Task: estimate the r²SCAN result for the neutral point defect Se_S (3-fold site) in Pb3Mg3S4Se2 in C2, #5 (36-atom simulation cell, with respect to the elemental phases).
Answer: defect formation energy 0.21 eV

Task: estimate the r2SCAN+D3(BJ)-ATM result for the neutral point defect V_Ti in Nb2Ti2BaO6 in P4/mmm, #123 (33-atom simulation cell, with respect to the elemental phases).
Answer: defect formation energy 4.63 eV

Task: estimate the GGA-PBEsol result for the neutral point defect N_C in Nb2Ti2CN3 in P4/mmm, #123 (32-atom simulation cell, with respect to the elemental phases).
Answer: defect formation energy -1.50 eV

Q: What does GGA-PBEsol give for the neutral point defect V_Ti in RhCrTi2 in P4/mmm, #123 (32-atom simulation cell, with respect to the elemental phases)?
A: The defect formation energy is 4.21 eV.

Q: What does GGA-PBEsol give for a neutral O vacancy (next to 2 Ti) in Ba3Ti2SnO9 in Cmm2 (30-atom cell, from the pure elements)?
A: The defect formation energy is 5.90 eV.

Q: What does r²SCAN give for a neutral Si vacancy in SrRh2SiGe in I4mm (25-atom cell, from the pure elements)?
A: The defect formation energy is 3.17 eV.

Task: estimate the GGA-PBEsol result for the neutral point defect In_As (next to 4 In) in GaIn7P6As2 in Pm, #6 (32-atom simulation cell, with respect to the elemental phases) (remark: doubtful).
Answer: defect formation energy 2.01 eV

Q: What does GGA-PBEsol give for the neutral point defect P_Sb in Al2GaP2Sb in Cm, #8 (54-atom simulation cell, with respect to the elemental phases)?
A: The defect formation energy is -0.77 eV.

Q: What does GGA-PBEsol give for the neutral point defect Be_i in Be2LiNaAs2 in P-3m1, #164 (54-atom simulation cell, with respect to the elemental phases)?
A: The defect formation energy is 2.57 eV.

Task: estimate the r²SCAN result for the neutral point defect V_Sc in Ti3ScAs2 in I4mm, #107 (30-atom simulation cell, with respect to the elemental phases).
Answer: defect formation energy 3.48 eV

Task: estimate the GGA-PBEsol result for the neutral point defect Ga_Mn in Ga2Pd3Mn in P4/mmm, #123 (24-atom simulation cell, with respect to the elemental phases).
Answer: defect formation energy -0.99 eV

Task: estimate the GGA-PBEsol result for the neutral point defect Se_Sc (site 2 of 3) in Sc5Se8 in C2/m, #12 (Se-rich environment, 26 atoms per supercell).
Answer: defect formation energy 0.35 eV

Q: What does SCAN+rVV10 give for a neutral Ge-on-Si antisite (site 1 of 6) in Sn3GeSi6 in Cm (30-atom cell, from the pure elements) (remark: doubtful: it includes the strain energy of another functional's geometry)?
A: The defect formation energy is -0.13 eV.

Task: estimate the HSE result for a neutral K interstitial in KSe in P-62m (36-atom cell, K-rich) (remark: doubtful: it includes the strain energy of another functional's geometry).
Answer: defect formation energy 0.04 eV

Task: estimate the vdW-DF-cx result for a neutral N vacancy in ZnTa2N4 in Fd-3m (28-atom cell, from the pure elements) (remark: doubtful: it includes the strain energy of another functional's geometry).
Answer: defect formation energy 2.89 eV

Task: estimate the r²SCAN result for a neutral S interstitial in Cd6HgS4Se3 in R3m (42-atom cell, from the pure elements).
Answer: defect formation energy 1.28 eV

Q: What does GGA-PBEsol give for the neutral point defect V_Ag (7-fold site) in Ag2H2OFI in P21, #4 (28-atom simulation cell, with respect to the elemental phases)?
A: The defect formation energy is 0.78 eV.

Q: What does r²SCAN give for the neutral point defect V_Ag (site 3 of 4) in In3CuAg4 in P3m1, #156 (32-atom simulation cell, with respect to the elemental phases) (remark: doubtful: the cells may differ in a second way, such as a distortion that only some of them made, so their differences needn't come from the stated change)?
A: The defect formation energy is 0.60 eV.

Q: What does BEEF-vdW give for the neutral point defect V_Co (next to 3 Ga and 6 Hf) in Ga4Co2Hf3 in P3, #143 (27-atom simulation cell, with respect to the elemental phases) (remark: doubtful: it includes the strain energy of another functional's geometry)?
A: The defect formation energy is 1.77 eV.

Q: What does SG4 give for the neutral point defect V_Ti (4-fold site) in ZnTi4N2 in Cmcm, #63 (42-atom simulation cell, with respect to the elemental phases) (remark: doubtful: it includes the strain energy of another functional's geometry)?
A: The defect formation energy is 5.19 eV.

Q: What does SevenNet-l3i5 (machine-learned potential) give for a neutral H interstitial in GaB4P4Sb in I-4 (30-atom cell, from the pure elements)?
A: The defect formation energy is 0.73 eV.

Q: What does HSE give for the neutral point defect V_C in Hf3SiC in Cmcm, #63 (30-atom simulation cell, with respect to the elemental phases) (remark: doubtful: it includes the strain energy of another functional's geometry)?
A: The defect formation energy is 2.50 eV.

Q: What does HSE give for the neutral point defect V_Sr (11-fold site) in Bi2ZnSr6 in P31m, #157 (27-atom simulation cell, with respect to the elemental phases) (remark: doubtful: it includes the strain energy of another functional's geometry)?
A: The defect formation energy is 0.48 eV.

Task: estimate the PET-MAD-S 1.6 (machine-learned potential) result for a neutral C interstitial in Ag5Al7 in Pm (24-atom cell, Al-rich).
Answer: defect formation energy 1.31 eV

Task: estimate the PET-OMAD-S (machine-learned potential) result for the neutral point defect V_Zr (site 3 of 3) in Ga6Zr10N in P-31m, #162 (34-atom simulation cell, with respect to the elemental phases).
Answer: defect formation energy 3.47 eV

Task: estimate the HSE result for the neutral point defect Pt_Y (next to 5 Ga and 2 Pt) in Ga3PtY4 in Cm, #8 (32-atom simulation cell, with respect to the elemental phases) (remark: doubtful: it includes the strain energy of another functional's geometry).
Answer: defect formation energy 0.77 eV

Q: What does r²SCAN give for the neutral point defect V_Cd (site 4 of 6) in ordered CdSe0.5Te0.5 in Pm, #6 (24-atom simulation cell, with respect to the elemental phases)?
A: The defect formation energy is 3.27 eV.

Q: What does MACE-MPA-0 (machine-learned potential) give for the neutral point defect V_Ir in Ir3MnLa2 in R-3m, #166 (24-atom simulation cell, with respect to the elemental phases)?
A: The defect formation energy is 2.28 eV.

Q: What does r²SCAN give for the neutral point defect Ca_Ru in Ga4Ru4Ca3 in I-43m, #217 (33-atom simulation cell, with respect to the elemental phases)?
A: The defect formation energy is 1.47 eV.

Task: estimate the mBEEF result for the neutral point defect V_Ta (5-fold site) in Ta3Sc2C4 in C2/m, #12 (27-atom simulation cell, with respect to the elemental phases) (remark: doubtful: it includes the strain energy of another functional's geometry).
Answer: defect formation energy 5.27 eV

Q: What does GGA-PBEsol give for the neutral point defect H_i in SnZn8Mg3 in P3m1, #156 (36-atom simulation cell, with respect to the elemental phases)?
A: The defect formation energy is 0.66 eV.

Q: What does PET-OMat-S (machine-learned potential) give for the neutral point defect Vac_V in Mo5VTi2 in I4/mmm, #139 (32-atom simulation cell, with respect to the elemental phases)?
A: The defect formation energy is 3.66 eV.